DFT results

| formula | symmetry | functional | result |
|---|---|---|---|
| monoclinic BeF4NaTl | P2_1/m | r²SCAN + spin-orbit coupling | spin-splitting energy ΔE (VB) 0.00 meV; linear-in-k valence-band spin-splitting parameter 0.00 eV Å; conduction-band spin splitting 0.00 meV; linear spin-splitting coefficient of the conduction band 0.00 eV Å |
| orthorhombic Ga2GeNa2Se6 | Fdd2 | r²SCAN + spin-orbit coupling | spin-splitting energy ΔE (VB) 0.00 meV; linear-in-k valence-band spin-splitting parameter 0.09 eV Å; conduction-band spin splitting 0.00 meV |
| Ta3SIBr6 | P3m1 | r²SCAN + spin-orbit coupling | spin-splitting energy ΔE (VB) 24 meV; linear-in-k valence-band spin-splitting parameter 0.08 eV Å; conduction-band spin splitting 19 meV; linear spin-splitting coefficient of the conduction band 0.12 eV Å |
| monoclinic F6K3Na2Tl | C2/m | r²SCAN + spin-orbit coupling | spin-splitting energy ΔE (VB) 0.00 meV; linear-in-k valence-band spin-splitting parameter 0.00 eV Å; conduction-band spin splitting 0.00 meV; linear spin-splitting coefficient of the conduction band 0.00 eV Å |
| monoclinic Cl4Si | P2_1/c | r²SCAN + spin-orbit coupling | spin-splitting energy ΔE (VB) 0.00 meV; linear-in-k valence-band spin-splitting parameter 0.00 eV Å; conduction-band spin splitting 0.00 meV; linear spin-splitting coefficient of the conduction band 0.00 eV Å |
| triclinic BrCl3CuGa | P1 | r²SCAN + spin-orbit coupling | spin-splitting energy ΔE (VB) 0.00 meV; linear-in-k valence-band spin-splitting parameter 0.05 eV Å; conduction-band spin splitting 0.00 meV; linear spin-splitting coefficient of the conduction band 0.07 eV Å |
| rhombohedral O12S3Sb2 | R-3c | r²SCAN + spin-orbit coupling | spin-splitting energy ΔE (VB) 0.00 meV; linear-in-k valence-band spin-splitting parameter 0.00 eV Å; conduction-band spin splitting 0.00 meV; linear spin-splitting coefficient of the conduction band 0.00 eV Å |
| C21H17AsO | P21 | r²SCAN + spin-orbit coupling | spin-splitting energy ΔE (VB) 0.00 meV; conduction-band spin splitting 0.00 meV |
| monoclinic C6H8Cl2N2O2Zn | Pc | r²SCAN + spin-orbit coupling | spin-splitting energy ΔE (VB) 9 meV; conduction-band spin splitting 0.00 meV |
| W3MoTe8 | P-6m2 | r²SCAN + spin-orbit coupling | spin-splitting energy ΔE (VB) 22 meV; conduction-band spin splitting 47 meV |
| monoclinic Cl3GaHg | P2_1 | r²SCAN + spin-orbit coupling | spin-splitting energy ΔE (VB) 9 meV; conduction-band spin splitting 0.00 meV; linear spin-splitting coefficient of the conduction band 0.07 eV Å |
| TlScCl4 | P2/c | r²SCAN + spin-orbit coupling | spin-splitting energy ΔE (VB) 0.00 meV; linear-in-k valence-band spin-splitting parameter 0.00 eV Å; conduction-band spin splitting 0.00 meV; linear spin-splitting coefficient of the conduction band 0.00 eV Å |
| trigonal F6GaInSr | P312 | r²SCAN + spin-orbit coupling | spin-splitting energy ΔE (VB) 1 meV; conduction-band spin splitting 0.00 meV |
| orthorhombic HfLiRbSe3 | Cmcm | r²SCAN + spin-orbit coupling | spin-splitting energy ΔE (VB) 0.00 meV; linear-in-k valence-band spin-splitting parameter 0.00 eV Å; conduction-band spin splitting 0.00 meV; linear spin-splitting coefficient of the conduction band 0.00 eV Å |
| orthorhombic CaCuLaS3 | Pnma | r²SCAN + spin-orbit coupling | spin-splitting energy ΔE (VB) 0.00 meV; linear-in-k valence-band spin-splitting parameter 0.00 eV Å; conduction-band spin splitting 0.00 meV; linear spin-splitting coefficient of the conduction band 0.00 eV Å |
| monoclinic B18CSi4Y | C2/m | r²SCAN + spin-orbit coupling | spin-splitting energy ΔE (VB) 0.00 meV; linear-in-k valence-band spin-splitting parameter 0.00 eV Å; conduction-band spin splitting 0.00 meV; linear spin-splitting coefficient of the conduction band 0.00 eV Å |
| triclinic C18H28Cl2F10P2Pd | P-1 | r²SCAN + spin-orbit coupling | spin-splitting energy ΔE (VB) 0.00 meV; linear-in-k valence-band spin-splitting parameter 0.00 eV Å; conduction-band spin splitting 0.00 meV; linear spin-splitting coefficient of the conduction band 0.00 eV Å |
| monoclinic Ca2LaO6Ta | Pc | r²SCAN + spin-orbit coupling | spin-splitting energy ΔE (VB) 1 meV; conduction-band spin splitting 0.00 meV |
| C13H17BCl2N2 | Cc | r²SCAN + spin-orbit coupling | spin-splitting energy ΔE (VB) 0.00 meV; conduction-band spin splitting 1 meV |
| trigonal AgF6ScSr | P-31c | r²SCAN + spin-orbit coupling | spin-splitting energy ΔE (VB) 0.00 meV; linear-in-k valence-band spin-splitting parameter 0.00 eV Å; conduction-band spin splitting 0.00 meV; linear spin-splitting coefficient of the conduction band 0.00 eV Å |
| orthorhombic Ba2C2F3O6Y | Pbcn | r²SCAN + spin-orbit coupling | spin-splitting energy ΔE (VB) 0.00 meV; linear-in-k valence-band spin-splitting parameter 0.00 eV Å; conduction-band spin splitting 0.00 meV; linear spin-splitting coefficient of the conduction band 0.00 eV Å |
| NH4BeCl3 | P1 | r²SCAN + spin-orbit coupling | spin-splitting energy ΔE (VB) 1 meV; conduction-band spin splitting 0.00 meV |
| rhombohedral CdCl6Cs4 | R-3c | r²SCAN + spin-orbit coupling | spin-splitting energy ΔE (VB) 0.00 meV; linear-in-k valence-band spin-splitting parameter 0.00 eV Å; conduction-band spin splitting 0.00 meV; linear spin-splitting coefficient of the conduction band 0.00 eV Å |
| triclinic C6H10N6O4 | P-1 | r²SCAN + spin-orbit coupling | spin-splitting energy ΔE (VB) 0.00 meV; linear-in-k valence-band spin-splitting parameter 0.00 eV Å; conduction-band spin splitting 0.00 meV; linear spin-splitting coefficient of the conduction band 0.00 eV Å |